Simulation summary

Within PET-OMAD-S (machine-learned potential), WMoO6 (space group Fm-3m) (remark: without LO-TO splitting) is found to have a top optical phonon of 1001 cm⁻¹. Within MACE-MPA-0+D3(BJ) (machine-learned potential), Li2TaVO6 (space group #148) (lattice fixed to that of Li2TaAsO6) (remark: without LO-TO splitting) is found to have a top optical phonon of 880 cm⁻¹. RbTiSSe (space group #25) was studied in PET-OMat-S (machine-learned potential) (remark: without LO-TO splitting), where its top optical phonon equals 312 cm⁻¹. WMoN2 (space group #25) ((001)-plane biaxial strain: +3%) was studied in GGA-PBE (remark: without LO-TO splitting), where its top optical phonon equals 558 cm⁻¹. Y2Sc5GaN8 (space group #123) ((001)-plane biaxial strain: +2%) was studied in SevenNet-l3i5 (machine-learned potential) (remark: without LO-TO splitting), where its top optical phonon equals 659 cm⁻¹. Within PBEsol+D3, BSbO4 (space group #181) (remark: without LO-TO splitting) is found to have a top optical phonon of 1042 cm⁻¹. Within GGA-PBE, α-Ti (remark: without LO-TO splitting) is found to have a top optical phonon of 181 cm⁻¹. Zn2NCl (space group P3m1) (+2% biaxial strain in the (0001) plane) was studied in DFT-LDA (remark: without LO-TO splitting), where its top optical phonon equals 627 cm⁻¹. Within BLYP, SrZrN2 (space group #166) (-2.4% (0001) biaxial strain, out-of-plane dimension fixed) (remark: without LO-TO splitting) is found to have a top optical phonon of 599 cm⁻¹. NaAuO2 (space group #12) was studied in PBE+U (remark: without LO-TO splitting), where its top optical phonon equals 544 cm⁻¹. FeSi-type OsSi (space group P213) was studied in GGA-PBE (remark: without LO-TO splitting), where its top optical phonon equals 476 cm⁻¹. Within PBE+D3(BJ), Na3AuI4 (space group #166) (remark: without LO-TO splitting) is found to have a top optical phonon of 201 cm⁻¹.